First-principles data

LAK on r2SCAN geometries gives an O atom (bonded to 3 Ga; 2.67 Å from the defect) at an O vacancy holding one H (charge -1; as H on metal; the missing O was bonded to 3 Ga; nearest metals Ga at 2.1 Å, Ga at 2.2 Å, Ga at 2.3 Å, Ga at 3.1 Å and Ga at 3.7 Å) in amorphous In-Ga-O with In:Ga = 1:5 (remark: such values missed their lab check; a learned potential made the glass; metals trap two of the electrons, and in HSE06 such forms are almost never as stable as charge +1; includes a lasting rearrangement of the glass) an electric quadrupole coupling constant C_Q of the O-17 nucleus of 4.50 MHz.

LAK on r2SCAN geometries predicts that an O atom (bonded to 1 In, 1 Ga and 1 Zn at 1.82 to 2.11 Å) in amorphous phase of InGaZnO₄ (3 K/ps quench) (quenched sample no. 4, free of defects) (remark: such values missed their lab check; a learned potential made the glass; the sign means little, as η is near 1) has an electric quadrupole coupling constant C_Q of the O-17 nucleus of 3.59 MHz.

r2SCAN with semicore states predicts that an O atom (bonded to 3 In and 1 Zn at 1.99 to 2.28 Å) in amorphous In-Zn-O with In:Zn = 2:1 (quenched sample no. 2, free of defects) (remark: such values missed their lab check; a learned potential made the glass) has an electric quadrupole coupling constant C_Q of the O-17 nucleus of -0.97 MHz.

LAK on r2SCAN geometries predicts that an O atom (bonded to 3 In and 1 Zn; 3.74 Å from the defect) at interstitial H (charge -1; as a hydroxyl; nearest metals In at 2.4 Å, Zn at 2.6 Å, In at 2.8 Å, In at 2.8 Å and In at 3.1 Å) in amorphous oxide with a metal composition of In:Ga:Zn = 4:1:1 (remark: such values missed their lab check; a learned potential made the glass; metals trap two of the electrons, and in HSE06 such forms are almost never as stable as charge +1; includes a lasting rearrangement of the glass) has an electric quadrupole coupling constant C_Q of the O-17 nucleus of 1.95 MHz.

r2SCAN with semicore states gives an O atom (bonded to 2 In and 2 Zn at 1.88 to 2.41 Å) in amorphous oxide with a metal composition of In:Ga:Zn = 1:1:2 (quenched sample no. 5, free of defects) (remark: such values missed their lab check; a learned potential made the glass) an electric quadrupole coupling constant C_Q of the O-17 nucleus of -2.36 MHz.

LAK on r2SCAN geometries gives an O atom (bonded to 3 In and 1 Zn; to 2 In and 1 Zn without the defect; 3.67 Å from the defect) at an O vacancy holding two H (charge +2; as one H on metal and a hydroxyl; the missing O was bonded to 4 In; nearest metals In at 2.0 Å, In at 2.1 Å, In at 2.4 Å, In at 2.6 Å and In at 3.5 Å) in amorphous In-Zn-O with In:Zn = 1:1 (remark: such values missed their lab check; a learned potential made the glass) an electric quadrupole coupling constant C_Q of the O-17 nucleus of 2.36 MHz.

LAK on r2SCAN geometries predicts that an O atom (bonded to 1 In, 1 Ga and 1 Zn; 2.96 Å from the defect) at an O vacancy holding one H (charge +1; as H on metal; the missing O was bonded to 2 In and 2 Zn; nearest metals Zn at 2.0 Å, In at 2.2 Å, In at 2.2 Å, Zn at 2.5 Å and Zn at 3.5 Å) in amorphous oxide with a metal composition of In:Ga:Zn = 2:1:1 (remark: such values missed their lab check; a learned potential made the glass) has an electric quadrupole coupling constant C_Q of the O-17 nucleus of 3.24 MHz.

HSE06 on r2SCAN geometries predicts that an O atom (bonded to 4 In; 3.66 Å from the defect) at an O vacancy holding one H (charge +1; as H on metal; the missing O was bonded to 3 In; nearest metals In at 1.6 Å, In at 2.2 Å, In at 2.4 Å, In at 3.1 Å and In at 3.8 Å) in In₂O₃ in the amorphous phase (remark: such values missed their lab check; a learned potential made the glass; includes a lasting rearrangement of the glass) has an electric quadrupole coupling constant C_Q of the O-17 nucleus of 3.27 MHz.

r²SCAN predicts that an O atom (bonded to 1 In, 1 Ga and 1 Zn at 1.83 to 2.10 Å) in amorphous In-Ga-Zn oxide (In:Ga:Zn = 3:1:1) (defect-free, quenched sample 1) (remark: such values missed their lab check; a learned potential made the glass) has an electric quadrupole coupling constant C_Q of the O-17 nucleus of 4.34 MHz and an asymmetry parameter η of the electric field gradient tensor of 0.61.

r²SCAN predicts that an O atom (bonded to 2 In and 2 Zn; 3.16 Å from the defect) at an O vacancy (charge 0; the missing O was bonded to 2 In, 1 Ga and 1 Zn; nearest metals Zn at 1.8 Å, In at 1.8 Å, Ga at 2.3 Å, In at 2.6 Å and Zn at 3.3 Å) in amorphous oxide with a metal composition of In:Ga:Zn = 1:3:6 (remark: such values missed their lab check; a learned potential made the glass; it may ionize in a larger cell) has an electric quadrupole coupling constant C_Q of the O-17 nucleus of -1.22 MHz and an asymmetry parameter η of the electric field gradient tensor of 0.33.

HSE06 on r2SCAN geometries predicts that an O atom (bonded to 1 In and 2 Ga; 3.04 Å from the defect) at an O vacancy (charge 0; the missing O was bonded to 1 In and 2 Ga; nearest metals Ga at 1.6 Å, Ga at 1.9 Å, In at 2.0 Å, Ga at 3.2 Å and In at 3.2 Å) in amorphous In-Ga-O with In:Ga = 3:1 (remark: such values missed their lab check; a learned potential made the glass) has an electric quadrupole coupling constant C_Q of the O-17 nucleus of 4.52 MHz.

LAK on r2SCAN geometries predicts that an O atom (bonded to 3 Ga; 3.05 Å from the defect) at an O vacancy (charge 0; the missing O was bonded to 2 In and 1 Ga; nearest metals Ga at 1.6 Å, In at 1.7 Å, In at 2.2 Å, Zn at 2.7 Å and Ga at 2.7 Å) in amorphous oxide with a metal composition of In:Ga:Zn = 1:3:2 (remark: such values missed their lab check; a learned potential made the glass) has an electric quadrupole coupling constant C_Q of the O-17 nucleus of 4.57 MHz.

LAK on r2SCAN geometries predicts that an O atom (bonded to 3 In and 1 Zn; 3.40 Å from the defect) at interstitial H (charge -1; as a hydroxyl; nearest metals Zn at 2.4 Å, In at 2.6 Å, In at 2.6 Å, In at 3.0 Å and In at 3.0 Å) in amorphous In-Ga-Zn oxide (In:Ga:Zn = 4:2:3) (remark: such values missed their lab check; a learned potential made the glass; it may ionize in a larger cell; metals trap two of the electrons, and in HSE06 such forms are almost never as stable as charge +1; includes a lasting rearrangement of the glass; the sign means little, as η is near 1) has an electric quadrupole coupling constant C_Q of the O-17 nucleus of -2.96 MHz.

HSE06 on r2SCAN geometries gives an O atom (bonded to 2 In and 1 Zn at 1.93 to 2.03 Å) in amorphous In-Zn-O with In:Zn = 5:1 (quenched sample no. 1, free of defects) (remark: such values missed their lab check; a learned potential made the glass) an electric quadrupole coupling constant C_Q of the O-17 nucleus of 5.61 MHz.

r²SCAN gives an O atom (bonded to 2 In and 2 Zn; 3.40 Å from the defect) at an O vacancy holding two H (charge +2; as one H on metal and a hydroxyl; the missing O was bonded to 2 In, 1 Ga and 1 Zn; nearest metals In at 2.1 Å, Zn at 2.2 Å, In at 2.2 Å, Ga at 2.4 Å and Ga at 3.7 Å) in amorphous oxide with a metal composition of In:Ga:Zn = 10:1:1 (remark: such values missed their lab check; a learned potential made the glass) an electric quadrupole coupling constant C_Q of the O-17 nucleus of 3.26 MHz and an asymmetry parameter η of the electric field gradient tensor of 0.69.

LAK on r2SCAN geometries predicts that an O atom (bonded to 4 In; 3.78 Å from the defect) at interstitial H (charge -1; as H on metal; nearest metals In at 1.9 Å, In at 1.9 Å, In at 2.8 Å, In at 3.0 Å and In at 3.3 Å) in amorphous In-Ga-O with In:Ga = 2:1 (remark: such values missed their lab check; a learned potential made the glass; usually not the lowest form at this charge; includes a lasting rearrangement of the glass) has an electric quadrupole coupling constant C_Q of the O-17 nucleus of -2.17 MHz.

HSE06 on r2SCAN geometries predicts that an O atom (bonded to 1 In and 3 Zn; 3.62 Å from the defect) at interstitial H (charge -1; as a hydroxyl; nearest metals Zn at 2.4 Å, Zn at 2.4 Å, Ga at 3.1 Å, In at 3.4 Å and Ga at 3.4 Å) in amorphous oxide with a metal composition of In:Ga:Zn = 1:1:4 (remark: such values missed their lab check; a learned potential made the glass; metals trap two of the electrons, and in HSE06 such forms are almost never as stable as charge +1) has an electric quadrupole coupling constant C_Q of the O-17 nucleus of -2.49 MHz.

LAK on r2SCAN geometries gives an O atom (bonded to 3 Ga; 2.80 Å from the defect) at an O vacancy (charge 0; the missing O was bonded to 3 Ga; nearest metals Ga at 1.5 Å, Ga at 1.7 Å, Ga at 2.2 Å, Ga at 3.3 Å and Ga at 3.5 Å) in Ga₂O₃ in the amorphous phase (remark: such values missed their lab check; a learned potential made the glass) an electric quadrupole coupling constant C_Q of the O-17 nucleus of 5.41 MHz.